crystal  space group  case  method  remark  result
Si  -  substitutional gold ($\mathrm{Au_{Si}}$), N↑ − N↓ equivalent to 1 μB at q = 0 and 0 μB at q = -1  HISS  the spin is unsure; a lower electronic state was found; such barriers missed their lab check, and real ones can be far lower  Marcus-theory energy barrier to electron capture, initial charge 0 0.42 eV; Marcus barrier for valence-band hole capture by the -1 charge state 0.63 eV
beta-Ga2O3  C2/m  Mg on Ga's site, on the Ga site with 6 O neighbours at a mean 2.00 Å, net spin 2 μB at charge +1 and 1 μB at charge 0, in a metastable form at charge 0  HISS  the carrier changes its orbital on the way; such barriers missed their lab check, and real ones can be far lower  Marcus-theory energy barrier to electron capture, initial charge +1 1.77 eV
monoclinic HfO$_{2}$  P2$_{1}$/c  fluorine at the oxygen position ($\mathrm{F_{O}}$), on O bonded to 3 Hf at 2.08 Å on average, magnetization 1 μB per cell at charge 0 and 0 μB per cell at charge -1  HSE  from an extrapolated curve; such barriers missed their lab check, and real ones can be far lower  Marcus-theory energy barrier to electron capture, initial charge 0 0.14 eV
aluminum nitride AlN  -  beryllium-vacancy pair ($\mathrm{Be_{Al}}$–$\mathrm{V_{Al}}$), N↑ − N↓ equivalent to 2 μB at q = +2 and 1 μB at q = +1  HSE  the same atoms are lower as another defect; such barriers missed their lab check, and real ones can be far lower  Marcus barrier for valence-band hole capture by the +1 charge state 0.00 eV
alpha-Al$_{2}$O$_{3}$  -  iridium in an interstitial position ($\mathrm{Ir_{i}}$), spin-polarized, total moment 0 μB at charge state +3 and 1 μB at charge state +2, not the lowest-energy structure but a metastable one at charge state +2  HSE  the same atoms are lower as another defect; the carrier changes its orbital on the way; such barriers missed their lab check, and real ones can be far lower  Marcus-theory energy barrier to electron capture, initial charge +3 0.35 eV; hole capture barrier E$_{b}$ (classical, CCD, initial charge state q = +2) 1.22 eV; Marcus barrier for valence-band hole capture by the +2 charge state 1.00 eV
hexagonal La2O3  P-3m1  Mn on La's site, net spin 3 μB at charge +1 and 4 μB at charge 0, in a metastable form at charge +1  HISS  one charge is never the lowest (negative U); may be a broken-symmetry spin state; the host also self-traps holes; such barriers missed their lab check, and real ones can be far lower  Marcus barrier for valence-band hole capture by the 0 charge state 0.00 eV
alpha-quartz SiO$_{2}$  P3$_{2}$21  scandium at the silicon position ($\mathrm{Sc_{Si}}$), N↑ − N↓ equivalent to 1 μB at q = 0 and 0 μB at q = -1  HSE  other motions may carry the capture; the carrier moves to other atoms on the way, and a lower barrier may exist; such barriers missed their lab check, and real ones can be far lower  Marcus barrier for valence-band hole capture by the -1 charge state 0.02 eV
Ge  -  substitutional iridium ($\mathrm{Ir_{Ge}}$), N↑ − N↓ equivalent to 1 μB at q = 0 and 0 μB at q = -1  HISS  the spin is unsure; such barriers missed their lab check, and real ones can be far lower  Marcus-theory energy barrier to electron capture, initial charge 0 0.07 eV; Marcus barrier for valence-band hole capture by the -1 charge state 0.24 eV
4H-SiC  -  phosphorus-hydrogen pair ($\mathrm{P_{Si}}$–$\mathrm{H_{i}}$), h configuration on the Si sublattice, M(q = +1) = 1 μ_B, M(q = 0) = 0 μ_B, with the q = 0 state metastable  DD-r2SCAN  one charge is never the lowest (negative U); such barriers missed their lab check, and real ones can be far lower  Marcus-theory energy barrier to electron capture, initial charge +1 0.81 eV; hole capture barrier E$_{b}$ (classical, CCD, initial charge state q = 0) 0.57 eV; Marcus barrier for valence-band hole capture by the 0 charge state 0.46 eV
beta-Si$_{3}$N$_{4}$  -  magnesium-vacancy pair ($\mathrm{Mg_{Si}}$–$\mathrm{V_{N}}$), on N bonded to 3 Si at 1.73 Å on average, magnetization 0 μB per cell at charge +1 and 1 μB per cell at charge 0  HSE  one charge is never the lowest (negative U); such barriers missed their lab check, and real ones can be far lower  Marcus-theory energy barrier to electron capture, initial charge +1 0.60 eV; hole capture barrier E$_{b}$ (classical, CCD, initial charge state q = 0) 0.00 eV; Marcus barrier for valence-band hole capture by the 0 charge state 0.01 eV
gallium nitride GaN  -  potassium at the gallium position ($\mathrm{K_{Ga}}$), N↑ − N↓ equivalent to 0 μB at q = +2 and 1 μB at q = +1  DD-r2SCAN  the spin is unsure; may be a broken-symmetry spin state; other motions may carry the capture; such barriers missed their lab check, and real ones can be far lower  Marcus-theory energy barrier to electron capture, initial charge +2 2.15 eV
bixbyite In2O3  Ia-3  Mo on In's site, on the In site with 6 O neighbours at a mean 2.19 Å, net spin 0 μB at charge +3 and 1 μB at charge +2  DD-r2SCAN  such barriers missed their lab check, and real ones can be far lower  Marcus-theory energy barrier to electron capture, initial charge +3 0.12 eV
monoclinic ZrO2  P21/c  Re on Zr's site, net spin 2 μB at charge +1 and 3 μB at charge 0  r²SCAN  a lower electronic state was found; the host also self-traps holes; such barriers missed their lab check, and real ones can be far lower  Marcus barrier for valence-band hole capture by the 0 charge state 0.20 eV